DFT results

1. otherwise H-covered Si(001)-2×1, reaction GeH3SiH3(g) → GeH3* + SiH3* (dissociative adsorption) at the two atoms of one dimer (bare Si and bare Si), 2.36 nm² cell: HSE06-D3(BJ)//r2SCAN+rVV10 (remark: its k-points omit Γ, so the gap may be too wide) calculated gap of the thin slab with its surface states (before the step) 1.56 eV, highest occupied level of the slab (before the step, relative to vacuum) -5.34 eV, lowest unoccupied level of the slab (before the step, relative to vacuum) -3.78 eV, calculated gap of the thin slab with its surface states (at the transition state) 1.59 eV, calculated gap of the thin slab with its surface states (with the products adsorbed) 2.41 eV
2. fluorine interstitial (F_i) in amorphous Ga₂O₃, -1 charge state, F as fluoride coordinated to two Ga atoms at 1.86 and 1.99 Å: r²SCAN (remark: a learned potential made the glass) highest harmonic wavenumber of the defect's atoms, with the host held 495 cm-1, Bader charge of that F -0.78 e
3. alpha-quartz silica (P3₂21, #154), defect pair of a hafnium-on-silicon substitution and a nitrogen-on-oxygen substitution (Hf(Si)–N(O)), charge +1, spin 1, about C1 symmetry, nucleus: Si with 3 O at 1.59 to 1.60 Å and 1 N at 1.81 Å, 1.81 Å from the atom with the most spin: PBEsol on HSE06 geometries (remark: the isotropic part lacks core polarization) isotropic ²⁹Si hyperfine coupling a 28.2 MHz, axial ²⁹Si hyperfine coupling b (A∥ = a + 2b) -0.90 MHz
4. interstitial oxygen near the interface of SiO₂ with Si₀.₇₅Ge₀.₂₅(001) pseudomorphically strained to Si, 2.5 Å into the Si0.75Ge0.25 from interface 1, bonded to 2 Si at charge 0: HISS (remark: one site in one model; shallow levels aren't counted) stable charge across the gap of Si0.75Ge0.25 0.00 e
5. β-ZrF₄(100) + 1 ZrF₄ unit, reaction ZrH2* + F* + H2(g) → ZrH3* + HF(g) at the added Zr atom (originally bonded to 6 F), cell area 1.54 nm²: HSE06-D3(BJ)//r2SCAN+rVV10 (remark: not checked against measurements) reaction energy of the ligand's uptake 1.79 eV
6. a-SiOₓ (x = 1.5, Si₄₄O₆₆ model), one NH3 molecule, most favorable site in one cell, center to nearest glass atom 2.47 Å before insertion, shortest contact after insertion 2.18 Å for N–Si, no thermal motion: r2SCAN+rVV10 (remark: the glass is a bond-switching model) Bader charge of the molecule 0.06 e, longest bond length in the molecule 1.023 Å, largest displacement of an atom of the glass 0.23 Å, strain energy of the glass 0.55 eV
7. Rh (Fm-3m), cleavage through a sheet of Au on Rh sites in the (111) plane, 4.0 Au per nm² or 1 per 4 primitive cells of the plane, neutral cell, cut between atomic planes 2.19 Å apart: PBEsol on rescaled r2SCAN geometries (remark: the same calculation in r2SCAN missed its lab check; may be of another magnetic state) change in the relaxed work of separation per Au atom (its segregation energy from the crystal to the new surface, negative if it embrittles) -1.08 eV, relative change in the relaxed work of separation (from the pure crystal's) -14.3 %
8. Nb₂N (diniobium nitride) (P3̄1m, #162), iridium-on-nitrogen substitution (Ir(N)), most stable of the symmetry-inequivalent sites: RPBE on r2SCAN geometries (remark: not checked against measurements) solution energy (against bulk Ir and N2) 5.89 eV
9. β-silicon carbide, rhodium-on-silicon substitution (Rh(Si)), 3C polytype, charge 0, spin 1/2, about C3v symmetry, nucleus: Si with 4 C at 1.86 to 1.89 Å, 3.12 Å from the atom with the most spin, mean of 3 alike: r2SCAN on HSE06 geometries (remark: the isotropic part lacks core polarization) isotropic ²⁹Si hyperfine coupling a -9.98 MHz, axial ²⁹Si hyperfine coupling b (A∥ = a + 2b) -1.09 MHz
10. cleavage of SiH₃CH₃* into SiH₂CH₃* + H* on a Mo₃Si(110) slab terminated by Si and pre-covered by 3.7 PF₃ per nm², A = 1.35 nm²: harmonic transition-state theory on RPBE//rev-vdW-DF2 (remark: the layer rearranges into a higher form than its reference, and a lower one may exist; the saddle has no imaginary mode on a rigid slab; the reactant is unbound in this method, so this means little) log10 of the forward rate constant in s⁻¹ (200 °C) 11.7, log10 of the forward rate constant in s⁻¹ (300 °C) 11.9, log10 of the forward rate constant in s⁻¹ (400 °C) 12.0
11. reaction Mo(N(CH3)2)2* → Mo(N(CH3)2)* + N(CH3)2* on Mo/Si-terminated tetragonal MoSi2(110): harmonic transition-state theory on r2SCAN+rVV10//rev-vdW-DF2 (remark: the same calculation in rev-vdW-DF2 missed its lab check on barriers) log10 of the forward rate constant in s⁻¹ (200 °C) -5.0, log10 of the forward rate constant in s⁻¹ (300 °C) -1.9, log10 of the forward rate constant in s⁻¹ (400 °C) 0.2, log10 of the backward rate constant in s⁻¹ (300 °C, per site at unit coverages) 5.1
12. iridium (100) surface, bare before adsorption, with 27.2 × 10¹⁴ F atoms/cm² adsorbed, removal of one surface atom as IrF2(g), cell area 1.18 nm²: rev-vdW-DF2//r2SCAN+rVV10 (remark: not checked against measurements; a rebuilt layer, which a real surface needn't reach; an upper bound) removal energy (at the easiest site found, with any ligands taken from the surface) 2.96 eV
13. α-germanium selenide, silver at an interstitial site (Agᵢ): HSE06 distance from the Ag atom to its nearest neighbour, Ge (charge +1) 2.47 Å, distance from the Ag atom to its nearest neighbour, Ge (charge -1) 2.48 Å
14. hexagonal lanthanum oxide (P3̄m1, #164), defect pair of a zirconium-on-lanthanum substitution and an oxygen vacancy (Zr(La)–V(O)), lowest-energy configuration for each charge state: HSE06 (remark: an unsure charge correction; not checked against measurements) pressure coefficient of the transition level's height above the valence band (+3/+2) -34 meV/GPa, pressure coefficient of the transition level's depth below the conduction band (+3/+2) 39 meV/GPa
15. β-Si3N4 (P63/m), Sr on Si's site, charge -2, Sr relaxed off the site, like an interstitial beside a vacancy, no free-carrier scattering, 1e20 defects/cm³, 300 K, relaxation-time approximation: PBEsol (partly with r2SCAN force constants) + T-matrix and Boltzmann transport (remark: the same calculation in r2SCAN missed its lab check on dopants that give free carriers; the defect's scattering is probably a little low; this method makes the pure crystal's conductivity far too high) phonon frequency (below which 50% of the heat is carried) 3.4 THz, phonon mean free path (below which 50% of the heat is carried) 100 nm
16. one He atom on free-standing graphene with a four-atom hole (one C and its three neighbours), at the maximum of the minimum-energy path through the sheet: RPBE-D3(0) on r2SCAN+rVV10 geometries (remark: the spin state depends on the k-mesh) net spin moment 0.38 μB
17. ordered In₀.₂₅Al₀.₇₅As (P4̄3m, #215), niobium-on-aluminum substitution (Nb(Al)), alloy with ordered site occupancies: DD-RSH-CAM (remark: less sure for a partly filled d or f shell) transition level above valence band (+1/0) 0.73 eV, transition level below conduction band (+1/0) 1.53 eV, transition level above valence band (0/-1) 2.07 eV, transition level below conduction band (0/-1) 0.19 eV
18. HfZrO4 (Pc), vacancy of O next to interstitial H, on the O site with 2 Hf + 1 Zr neighbours at a mean 2.11 Å, net spin 1 μB at charge +2 and 0 μB at charge +1, in a metastable form at charge +1: r²SCAN (remark: one charge is never the lowest (negative U); the pair isn't bound at some charges; such barriers missed their lab check, and real ones can be far lower) classical capture barrier from the configuration-coordinate curves (electron capture at charge +2) 0.06 eV, Marcus capture barrier (electron capture at charge +2) 0.03 eV
19. the reaction MoBr4* + B* → MoBr3* + BBr* on Mo(110) precovered with 23.2 B per nm², 1.12 nm² cell: optB88-vdW//rev-vdW-DF2 (remark: the same calculation in rev-vdW-DF2 missed its lab check on clean surfaces' barriers; the path may rise further; only an estimate, as no saddle converged) activation barrier from the separately adsorbed reactants 0.60 eV
20. bilayer of GaSe-type Ga2SSe (S-Ga-Ga-Se from the bottom) in AbbA BaaB stacking, stacking sequence read from the bottom up, capital letters denote anions: r2SCAN+rVV10 (remark: not checked against measurements) valence band maximum relative to the vacuum above (at 0.17 of the way from Γ to K) -5.745 eV, share of the valence band maximum on layer 1 from the bottom 65 %, share of the valence band maximum on layer 2 from the bottom 35 %, conduction band minimum relative to the vacuum above (at M) -3.621 eV, share of the conduction band minimum on layer 1 from the bottom 16 %, share of the conduction band minimum on layer 2 from the bottom 84 %
21. BN (boron nitride) (F4̄3m, #216), defect pair of a carbon-on-nitrogen substitution and a nitrogen vacancy (C(N)–V(N)), charge -1, spin 1/2, about Cs symmetry, nucleus: B with 4 N at 1.54 to 1.57 Å, 5.16 Å from the atom with the most spin, mean of 2 alike: HSE06 (remark: in a test radical the isotropic part was over 25% off the all-electron value) principal ¹¹B hyperfine value (smallest in size) 7.05 MHz, principal ¹¹B hyperfine value (middle in size) 7.25 MHz, principal ¹¹B hyperfine value (largest in size) 10.4 MHz, core-polarization part of the isotropic ¹¹B hyperfine coupling -0.88 MHz
22. monoclinic zirconia, nickel-on-zirconium substitution (Ni(Zr)), spin-polarized, total moment 1 μB at charge state -1 and 2 μB at charge state -2: r²SCAN (remark: the host also self-traps holes; such energies were too low in their lab check) vertical emission energy if radiative (hole capture at charge -2) 0.27 eV, vertical photoionization energy (hole release from charge -1) 2.26 eV
23. monoclinic (P21/c) Hf0.5Zr0.5O2 with N on 3.12% of the anion sites and compensating vacancies on 1.56% of the O sites, clamped to the polar phase's (111) plane at 0% biaxial strain, in its own lowest orientation, one quasi-random Hf16Zr16O61N2 cell: r²SCAN (remark: not checked against measurements; the monoclinic phase is strongly distorted) mean static permittivity (at fixed strain) 25.5, static permittivity normal to the film (at fixed strain, with its long axis at about 55° to the film's normal, its twofold axis at about 55° to the film's normal and the normal within its acute angle) 21.5, mean optical permittivity 4.77, lowest principal static permittivity (at fixed strain) 17.1, middle principal static permittivity (at fixed strain) 24.3, highest principal static permittivity (at fixed strain) 35.2
24. amorphous In-Ga-Zn oxide (In:Ga:Zn = 1:4:1), Ga atom (bonded to 4 O; to 5 O without the defect; 2.47 Å from the defect) at an O vacancy holding one H (charge +1; as H on metal; the missing O was bonded to 1 In and 3 Ga; nearest metals Ga at 1.9 Å, Ga at 2.1 Å, Ga at 2.5 Å, In at 2.5 Å and Ga at 3.2 Å): r²SCAN (remark: such values missed their lab check; a learned potential made the glass) quadrupole coupling C_Q of ⁷¹Ga 17.1 MHz, field-gradient asymmetry η 0.69
25. F on As's site in free-standing monolayer arsenene (buckled honeycomb): HSE06 (remark: the same atoms are lower as another defect; such values missed their lab check) transition level above valence band (0/-1) 1.80 eV, transition level below conduction band (0/-1) 0.47 eV, transition level relative to the vacuum level (0/-1) -4.06 eV
26. aqueous cleavage of the Si-C bond of SiF₃-CH₂Cl (a cluster model of a low-k film, as made or after a plasma) by water, 3 additional explicit water molecules, pure water, associative mechanism: ωB97M-V/SMD//B3LYP-D4 (remark: this method missed its lab check; no saddle was found, so a constrained structure stands in for it) electronic energy of the first transition state relative to the separated reactants (Si-O forms) -18.7 kJ/mol
27. a-In-Zn-O (cation ratio In:Zn = 1:5), O atom (bonded to 1 In and 3 Zn at 1.94 to 2.23 Å), non-defective cell, melt-quench realization 3: LAK on r2SCAN geometries (remark: such values missed their lab check; a learned potential made the glass) quadrupole coupling C_Q of ¹⁷O -2.33 MHz
28. glassy Al₃O₃N, reaction Al-O + HBr → Al-Br + H-O of one molecule with one Al-O bond, one representative 1.76 Å bond, attacked Al coordinated by 2 O and 2 N, leaving O by 3 Al at 93° and 137° to that bond: r2SCAN+rVV10 (remark: a learned potential made the glass; other bonds change too) zero-point correction to the energy of the molecule beside the bond before it reacts (relative to the free gas and the empty glass) 0.11 eV
29. amorphous In-Ga-Zn oxide (In:Ga:Zn = 1:2:1), Ga atom (bonded to 4 O; 3.82 Å from the defect) at an O vacancy (charge +2; the missing O was bonded to 2 In and 1 Ga; nearest metals Ga at 2.4 Å, In at 2.4 Å, In at 2.4 Å, Zn at 3.0 Å and In at 3.6 Å): LAK on r2SCAN geometries (remark: such values missed their lab check; a learned potential made the glass) quadrupole coupling C_Q of ⁷¹Ga 12.1 MHz
30. wurtzite GaN (P63mc), interstitial Ir, charge 0, spin 1/2, about Cs symmetry, nucleus: Ga with 4 N at 1.88 to 1.96 Å, 3.63 Å from the atom with the most spin, mean of 2 alike: PBEsol on HSE06 geometries quadrupole coupling eQVzz/h of ⁶⁹Ga -9.68 MHz, net spin on the atom (in its Voronoi cell) 0.010 electrons
31. a-InGaZnO₄ terminated by OH at an areal density of 6.9 nm⁻², band of the umbrella of CH3 bonded to Si (3 modes per cell) at the reacting site after the step O-H* + SiMe3(NMe2) → O-SiMe3* + HNMe2, simulation cell of 1.2 nm²: rev-vdW-DF2 (remark: such values missed their lab check in r2SCAN+rVV10; one small patch, and a learned potential made the glass; the product may have lower forms) harmonic wavenumber (intensity-weighted mean) 1228 cm-1
32. NiAl (Pm-3m), Nb migration by the vacancy mechanism, on Ni's site, paired with a vacancy of Ni, rich limits set by the pure elements or spontaneous vacancies, ignoring other compounds: PBEsol on r2SCAN geometries (remark: the same calculation in r2SCAN missed its lab check; an upper bound; diffusion in real samples may be far faster) activation energy of diffusion with equilibrium vacancies (Ni-rich) 3.63 eV, activation energy of diffusion with equilibrium vacancies (Al-rich) 2.51 eV